non-crystalline SiO2 with 4.1 surface OH groups per square nanometer, reaction [C6H4N3]* + Ru(tmm)(CO)3 → [C6H4N3]Ru(tmm)(CO)2* + CO (Ru(tmm)(CO)3 = tricarbonyl(trimethylenemethane)ruthenium) at a full inhibitor layer of benzotriazole (bound by benzotriazole + OH* → C6H4N3* + H2O; 2.1 per nm²), A = 1.45 nm² per cell | r2SCAN+rVV10 (remark: not checked against measurements; from a constrained structure, not a true saddle; one patch of a glass that a learned potential made; the slab has a lower form; the true top may be higher) | ETS relative to the separated reactants 0.33 eV | Ea from the adsorbed state 1.12 eV
pristine TiN(100), reaction Ru(PhEt)(Et-chd) → Ru(PhEt)* + Et-chd* (Ru(PhEt)(Et-chd) = (1-ethyl-1,4-cyclohexadiene)(ethylbenzene)ruthenium) at a full inhibitor layer of acetic acid (bound by AcOH → C2H3O2* + ½ H2; 5.6 per nm²), A = 1.78 nm² per cell | rev-vdW-DF2//r2SCAN+rVV10 (remark: not checked against measurements; a structure isn't fully relaxed; from a constrained structure, not a true saddle) | ETS relative to the separated reactants 4.85 eV | shift of the transition-state energy by the inhibitor, inhibited less uninhibited surface, each at its best site 4.46 eV
clean Ru(0001) surface, reaction Hf(NMe2)4 → Hf(NMe2)3* + NMe2* (Hf(NMe2)4 = tetrakis(dimethylamido)hafnium) at a full inhibitor layer of benzaldehyde (bound by benzaldehyde → C7H5O* + ½ H2; 2.5 per nm²), less one molecule per cell,, A = 1.57 nm² per cell | r2SCAN+rVV10 (remark: not checked against measurements; the inhibitors move aside, over an unknown barrier) | ETS relative to the separated reactants 0.43 eV | Ea from the adsorbed state 1.36 eV | shift of the transition-state energy by the inhibitor, inhibited less uninhibited surface, each at its best site 3.62 eV | E(adsorbed products) − E(separated reactants) -1.72 eV
clean W(110) surface, reaction Hf(NMe2)4 → C8H23HfN4* + H* (by C-H scission; Hf(NMe2)4 = tetrakis(dimethylamido)hafnium) at a full inhibitor layer of butanethiol (bound by BuSH → C4H9* + S* + ½ H2; 2.7 per nm²), A = 1.48 nm² per cell | rev-vdW-DF2//r2SCAN+rVV10 (remark: not checked against measurements) | ETS relative to the separated reactants 0.06 eV | Ea from the adsorbed state 0.84 eV | shift of the transition-state energy by the inhibitor, inhibited less uninhibited surface, each at its best site 3.10 eV | E(adsorbed products) − E(separated reactants) -0.27 eV
amorphous Si3N4 with surface densities of 4.3 NH2 and 4.3 NH per nm², reaction [C2H3O2]* + Ru(dmbd)(CO)3 → [C2H3O2]Ru(dmbd)(CO)2* + CO (Ru(dmbd)(CO)3 = tricarbonyl(2,3-dimethylbutadiene)ruthenium) at a full inhibitor layer of acetic acid (bound by AcOH + NH2* → C2H3O2* + NH3; 4.3 per nm²), A = 1.16 nm² per cell | optB88-vdW//r2SCAN+rVV10 (remark: not checked against measurements; from a constrained structure, not a true saddle; its edge-sharing tetrahedra may be unusually reactive; one patch of a glass that a learned potential made; the slab has a lower form; the true top may be higher) | ETS relative to the separated reactants 1.00 eV | Ea from the adsorbed state 1.93 eV
non-crystalline Al2O3 with 7.2 surface OH groups per square nanometer, reaction [C4H9O3P]H* + Hf(NMe2)4 → [C4H9O3P]Hf(NMe2)3* + HNMe2 (Hf(NMe2)4 = tetrakis(dimethylamido)hafnium) at a full inhibitor layer of butylphosphonic acid (bound by BuPO3H2 + OH* → PC4H10O3* + H2O; 5.4 per nm²), A = 1.11 nm² per cell | rev-vdW-DF2//r2SCAN+rVV10 (remark: not checked against measurements; one patch of a glass that a learned potential made; the reference layer relaxed to a lower form; the slab has a lower form; the top may be a constrained point on the way into the layer) | ETS relative to the separated reactants 0.44 eV
amorphous HfO2 with 6.7 OH per nm², reaction HfCl4 → HfCl3* + Cl* at a full inhibitor layer of 3-hexyne (bound by hexyne + H* → C6H11*; 2.5 per nm²), 1.19 nm² cell | r2SCAN+rVV10 (remark: not checked against measurements; a lower path may exist; includes a rearrangement of the surface; one patch of a glass that a learned potential made; the top may be a constrained point on the way into the layer) | ETS relative to the separated reactants -0.02 eV | shift of the transition-state energy by the inhibitor, inhibited less uninhibited surface, each at its best site 2.25 eV